Computed values

monoclinic Li3B2Cl9 (P2_1, #4) by r2SCAN+rVV10 -> density 2.01 g/cm³, energy above competing phases 25 meV/atom, cohesive energy 3.65 eV/atom
La5Sb3As (P63/mcm) by r2SCAN meta-GGA -> density 6.66 g/cm³, cohesive energy 4.77 eV/atom, states at Fermi level 0.595 per eV per atom
tetragonal CrIrPt2 (P4/mmm, #123) by r2SCAN meta-GGA -> density 18.27 g/cm³, energy above competing phases 61 meV/atom, cohesive energy 5.74 eV/atom, states at Fermi level 1.06 per eV per atom
monoclinic AgMnTeO6 (C2, #5) by DFT (PBE) -> net magnetic moment 0.23 μB/atom
monoclinic MnFe2IrO8 (C2/m, #12) by r2SCAN meta-GGA -> density 6.74 g/cm³, energy above competing phases 16 meV/atom, cohesive energy 4.96 eV/atom, states at Fermi level 0.34 per eV per atom
LiEuBi (Pnma) by r2SCAN meta-GGA -> bulk modulus 33 GPa
rhombohedral ZnGeF6 (R-3, #148) by a fit to the RPA's screening (on r2SCAN's bands) -> inverse range of the screening 1.45 Å⁻¹
Ba2Pd15Ag2 (R-3m) by r2SCAN meta-GGA -> volume 17.9 Å³/atom
monoclinic ZrCr2H (C2/m, #12) by DFT (PBE) -> formation energy -0.08 eV/atom
orthorhombic La2SiB7 (Cmmm, #65) by r2SCAN meta-GGA -> volume 12.3 Å³/atom
tetragonal Mn6Au2Sn (P4/nmm, #129) by r2SCAN meta-GGA -> net magnetic moment 0.00 μB/atom
triclinic BaNbO2(OH)3 (P1, #1) by r2SCAN+rVV10 -> density 4.80 g/cm³, energy above competing phases 29 meV/atom, cohesive energy 5.26 eV/atom
orthorhombic SmRu2SiC (Cmcm, #63) by DFT (PBE) -> density 8.42 g/cm³, energy above competing phases -79 meV/atom, states at Fermi level 0.50 per eV per atom
tetragonal Sr2TaNbO6 (P4/mcc, #124) by r2SCAN meta-GGA -> volume 13.1 Å³/atom
cubic FeIrGe (F-43m, #216) by r2SCAN meta-GGA -> formation energy -0.21 eV/atom
orthorhombic Li3PSe4 (Pmn2_1, #31) by DFT (PBE) -> net magnetic moment 0.00 μB/atom
orthorhombic AlCr2WO8 (Imm2, #44), element: Cr by PBEsol+U+V -> mean U by linear response 7.46 eV, mean V to the ligands by linear response 1.39 eV, d share of the valence-band top by PBEsol+U+V 14 %
corundum-type Mn2O3 by r2SCAN+U -> formation energy -1.95 eV/atom; vs experiment: Mn2O3 (phase not stated): formation enthalpy -957.3 kJ/mol (298 K)
triclinic MgO4H2 (P-1, #2) by r2SCAN meta-GGA -> density 2.53 g/cm³, energy above competing phases 300 meV/atom, cohesive energy 3.58 eV/atom
Sr2AsBr (R-3m) by r2SCAN+rVV10 -> density 4.21 g/cm³, energy above competing phases -37 meV/atom, cohesive energy 3.96 eV/atom
monoclinic BeHBO3 (Cc, #9) by r2SCAN meta-GGA -> theoretical band gap 7.33 eV
orthorhombic Nb3NiB4 (Pmmm, #47) by DFT (PBE) -> density 7.47 g/cm³, energy above competing phases 29 meV/atom, cohesive energy 7.03 eV/atom, states at Fermi level 0.50 per eV per atom
LiAlO2 (P63mc) by DFT (PBE) -> density 3.29 g/cm³, energy above competing phases 39 meV/atom, cohesive energy 5.50 eV/atom; vs experiment: LiAlO2 (γ, P41212): density 2.55 g/cm³
orthorhombic NaCuTiF7 (Imma, #74) by r2SCAN meta-GGA -> volume 14.4 Å³/atom